Computed values

thoreaulite (Ta2SnO6), (010) in-plane biaxial strain of -4.5% by HSE06 => conduction-band effective mass 1.59 m0